Calculated properties

## shorted MIM capacitor with a wurtzite AlN(0001) dielectric and Pt(111) electrodes, 8 cation planes thick, fcc Pt strained to fit the film, abrupt single-domain model, with 2/3 N added for each outermost cation at its top interface, polarized toward the top interface, at the interface that the polarization points toward
r2SCAN+rVV10 results
remark: not checked against measurements; an electrode reconstructed
areal density of contacts from the film's N to the electrode's Pt: 24.0 per nm²
shortest length of contacts from the film's N to the electrode's Pt: 1.99 Å
mean length of contacts from the film's N to the electrode's Pt: 2.03 Å
areal density of contacts from the film's Al to the electrode's Pt: 8.0 per nm²
shortest length of contacts from the film's Al to the electrode's Pt: 2.60 Å
mean length of contacts from the film's Al to the electrode's Pt: 2.74 Å